{"compound": "Ti4HfRu", "space_group": "P4/mmm", "method": "PBEsol", "second-order elastic constant C33 [GPa]": 169.2, "second-order elastic constant C44 [GPa]": 72.27, "Drude ħω_p (rms average over x, y and z) [eV]": 4.300, "intraband plasma frequency ωp (E ∥ ab) [eV]": 4.835, "intraband plasma energy for polarisation parallel to the c axis [eV]": 2.954, "direction-averaged ρλ [10⁻¹⁶ Ω m²]": 9.346}
{"compound": "Cd3BeSeTe3", "space_group": "No. 160", "method": "PBEsol", "second-order elastic constant C33 [GPa]": 89.50, "second-order elastic constant C44 [GPa]": 13.93, "isotropic Poisson ratio (VRH)": 0.341, "longitudinal wave velocity of the polycrystalline aggregate [km s⁻¹]": 3.461, "vt (polycrystal) [km s⁻¹]": 1.699, "θD from the mean sound velocity [K]": 183.9}
{"compound": "HfMo3Se2Te6", "space_group": "P3m1", "method": "rVV10", "second-order elastic constant C33 [GPa]": 49.46, "second-order elastic constant C44 [GPa]": 11.41, "isotropic Poisson ratio (VRH)": 0.286}
{"compound": "BeLi2Cl4", "space_group": "No. 121", "method": "HSE06", "second-order elastic constant C33 [GPa]": 28.31, "second-order elastic constant C44 [GPa]": 12.45, "isotropic Poisson ratio (VRH)": 0.304, "longitudinal wave velocity of the polycrystalline aggregate [km s⁻¹]": 4.076, "vt (polycrystal) [km s⁻¹]": 2.161, "θD from the mean sound velocity [K]": 256.5}
{"compound": "CuAl2Se4", "space_group": "I-42m", "method": "PBEsol", "second-order elastic constant C33 [GPa]": 63.64, "second-order elastic constant C44 [GPa]": 26.32, "isotropic Poisson ratio (VRH)": 0.301}
{"compound": "RbScC2S6", "space_group": "No. 148", "method": "PBEsol", "second-order elastic constant C33 [GPa]": 31.75, "second-order elastic constant C44 [GPa]": 6.22, "maximum zone-centre vibrational frequency of the computational cell [cm-1]": 897.1, "isotropic Poisson ratio (VRH)": 0.335, "longitudinal wave velocity of the polycrystalline aggregate [km s⁻¹]": 4.022, "vt (polycrystal) [km s⁻¹]": 2.005}
{"compound": "Ca2Zn3Si", "space_group": "No. 166", "method": "PBEsol", "second-order elastic constant C33 [GPa]": 99.72, "second-order elastic constant C44 [GPa]": 41.54, "isotropic Poisson ratio (VRH)": 0.234, "longitudinal wave velocity of the polycrystalline aggregate [km s⁻¹]": 5.030, "vt (polycrystal) [km s⁻¹]": 2.965, "θD from the mean sound velocity [K]": 369.5}
{"compound": "AgCu5", "space_group": "No. 123", "method": "PBEsol", "second-order elastic constant C33 [GPa]": 175.0, "second-order elastic constant C44 [GPa]": 81.02, "isotropic Poisson ratio (VRH)": 0.356, "longitudinal wave velocity of the polycrystalline aggregate [km s⁻¹]": 4.812, "vt (polycrystal) [km s⁻¹]": 2.274, "θD from the mean sound velocity [K]": 330.4}
{"compound": "CaNiCN", "space_group": "No. 129", "method": "PBEsol", "second-order elastic constant C33 [GPa]": 324.6, "second-order elastic constant C44 [GPa]": 74.34, "isotropic Poisson ratio (VRH)": 0.279, "longitudinal wave velocity of the polycrystalline aggregate [km s⁻¹]": 7.468, "vt (polycrystal) [km s⁻¹]": 4.137, "θD from the mean sound velocity [K]": 621.2}
{"compound": "La3N2", "space_group": "No. 166", "method": "HSE06+D3(BJ)", "second-order elastic constant C33 [GPa]": 123.6, "second-order elastic constant C44 [GPa]": 3.41, "isotropic Poisson ratio (VRH)": 0.389}
{"compound": "CoNi4Al5", "space_group": "No. 123", "method": "PBEsol", "second-order elastic constant C33 [GPa]": 220.7, "second-order elastic constant C44 [GPa]": 133.5, "isotropic Poisson ratio (VRH)": 0.307, "longitudinal wave velocity of the polycrystalline aggregate [km s⁻¹]": 6.797, "vt (polycrystal) [km s⁻¹]": 3.589, "θD from the mean sound velocity [K]": 527.2}
{"compound": "Sc2Ge", "space_group": "No. 129", "method": "PBEsol", "second-order elastic constant C33 [GPa]": 209.1, "second-order elastic constant C44 [GPa]": 54.83, "Drude ħω_p (rms average over x, y and z) [eV]": 2.446, "intraband plasma frequency ωp (E ∥ ab) [eV]": 2.579, "intraband plasma energy for polarisation parallel to the c axis [eV]": 2.158, "direction-averaged ρλ [10⁻¹⁶ Ω m²]": 20.59}